Calculated properties

HSE06+D3 gives orthorhombic PF<sub>3</sub> [Ama2] (-0.75% isotropic strain within the (100) plane) a volume per atom of 18.0 Å3/atom.
HSE gives FePd5Sb [P4/mmm] (-1.5% uniaxial strain along [110]) a density of states N(E) averaged over approximately E<sub>F</sub> ± 0.4 eV of 0.204 states/eV per atom and a highest spin magnetic moment among all atomic sites of 3.933 Bohr magnetons.
HSE predicts that Sr3V2O8 [R-3m] (-1% biaxial strain in the (10-10) plane) has a theoretical smallest direct gap of 5.564 eV, a strain energy of 1.721 meV/atom and an average in-plane stress (σ<sub>xx</sub> + σ<sub>yy</sub>)/2 (tensile > 0) of -1.809 GPa. As measured, unstrained Sr3V2O8 (rhombohedral, R-3m) has an optical gap of 3.85 eV (fundamental absorption boundary, optical absorption).
HSE06+D3 gives C4H12Br4FeP [F-43m] (at 1 GPa) a theoretical energy band gap of 3.07 eV.
HSE predicts that orthorhombic UGe<sub>2</sub> [Cmmm] ((100)-plane biaxial strain: +4.5%, cell clamped out of plane) has a theoretical energy band gap of 0.00 eV. As measured, unstrained UGe2 (orthorhombic, Cmmm) has a band gap of 0 eV (a metal, no gap).
GGA-PBEsol gives monoclinic KTlO [C2/m] (-3.6% [010] uniaxial strain) (remark: without LO-TO splitting) a highest phonon wavenumber at q = 0 (without LO–TO splitting) of 365 1/cm.
GGA-PBEsol predicts that hexagonal Mn<sub>2</sub>Ge [P6<sub>3</sub>/mmc] (+2.25% isotropic strain within the (0001) plane) has a magnetization M of 1.45 μB/atom.
SevenNet-l3i5 (machine-learned potential) gives Mg2AgO6Br [R3] a second-order elastic constant C<sub>44</sub> of 43.52 GPa, a Poisson's ratio (Voigt–Reuss–Hill average) of 0.333, a longitudinal acoustic velocity (polycrystalline average) of 6.132 km s⁻¹, a polycrystalline transverse sound velocity of 3.069 km s⁻¹ and a Debye temperature from elastic constants of 457.2 K.
GGA-PBEsol gives triclinic Hf<sub>2</sub>Nb<sub>7</sub>C<sub>6</sub> [P1] a density of states N(E) averaged over approximately E<sub>F</sub> ± 0.4 eV of 0.342 states/eV per atom.
GGA-PBEsol predicts that tetragonal HfFe<sub>6</sub>Ir [P4/mmm] has a density of states N(E) averaged over approximately E<sub>F</sub> ± 0.2 eV of 0.720 states/eV per atom, a spin polarization near E<sub>F</sub> of -0.54 %, a highest spin magnetic moment among all atomic sites of 2.564 Bohr magnetons and an orbital moment m<sub>orb</sub> of the most strongly magnetic element of 0.076 Bohr magnetons.
MACE-MPA-0 (machine-learned potential) predicts that tetragonal LuScSi [I4/mmm] has a volume per atom of 21.9 Å3/atom.
GGA-PBEsol predicts that cubic RbKZnTe [F-43m] (remark: doubtful) has a polycrystalline transverse sound velocity of 1.433 km s⁻¹ and a Debye temperature from elastic constants of 144.3 K.
GGA-PBEsol gives rhombohedral Bi<sub>6</sub>TeO<sub>12</sub> [R-3] a volume per atom of 15.2 Å3/atom.
r²SCAN gives trigonal BeCdHgSe<sub>3</sub> [P3m1] (-1% isotropic strain within the (0001) plane) a volume per atom of 24.8 Å3/atom.
SCAN gives tetragonal CaAgZnSi<sub>2</sub> [I-4m2] a density of states N(E) averaged over approximately E<sub>F</sub> ± 0.2 eV of 0.189 states/eV per atom.
SOGGA11 gives orthorhombic Ba<sub>2</sub>Mg<sub>4</sub>CoPt [Amm2] (ordered Amm2 structure with 44% unlike-atom pairs) a magnetization M of 0.07 μB/atom.
GGA-PBEsol predicts that rhombohedral ScFeO<sub>3</sub> [R-3c] (remark: doubtful) has a volume per atom of 9.4 Å3/atom.
GGA-PBEsol predicts that trigonal RuTi<sub>3</sub>Ni<sub>4</sub>Ge<sub>4</sub> [P3m1] has a volume per atom of 13.3 Å3/atom.
GGA-PBEsol gives Ti2Ag3 [Cmcm] a magnetization M of 0.38 μB/atom.
LDA gives hexagonal Pt<sub>2</sub>B [P6<sub>3</sub>/mmc] a density of states N(E) averaged over approximately E<sub>F</sub> ± 0.2 eV of 0.570 states/eV per atom.
PET-OMat-S (machine-learned potential) gives trigonal SrZnBiH [P3m1] a volume per atom of 23.1 Å3/atom.
MACE-MPA-0 (machine-learned potential) predicts that trigonal TiWNbC<sub>3</sub> [P3m1] has a K<sub>0</sub> of 324 GPa.
r²SCAN predicts that orthorhombic CoVO<sub>4</sub> [Cmmm] has a volume per atom of 9.1 Å3/atom.
HSE gives rhombohedral MgZr<sub>2</sub>Pt<sub>4</sub>Zn [R-3m] a density of states N(E) averaged over approximately E<sub>F</sub> ± 0.2 eV of 0.445 states/eV per atom.